Calculated properties

compound & symmetry & system & functional & min. optical phonon freq. at Γ (imag. as negative) [cm-1] \\
\hline
MnAlSn & No. 107 & - & r2SCAN meta-GGA & 176.8 \\
In4AlGaN4Sb2 & P1 & - & GGA-PBEsol & 46.23 \\
TiIrCoAl & F-43m & at 16 GPa & HSE06 hybrid DFT & 217.5 \\
Cd2InBiO6 & R3 & - & GGA-PBEsol & 93.00 \\
FrAg4Br5 & Immm & - & GGA-PBEsol & -80.77 \\
Sc3CoPd2 & No. 123 & - & GGA-PBEsol & 78.12 \\
ScCuCoGa & No. 216 & on the lattice of ScIrCoGa & HSE06 hybrid DFT & 163.2 \\
Mg3Cd3Se5Te & No. 156 & - & r2SCAN meta-GGA & 22.26 \\